Formula; Symmetry; System; Theory; Mixing energy [meV atom⁻¹]; Interaction parameter Ω [eV per shared site]; Density ρ [g/cm^3]; Unit-cell volume increase over the Vegard value [%]
Sr0.486Ba0.514O2; I4/mmm; disordered solid solution; r²SCAN; 11.5; 0.138; 5.19; 1.6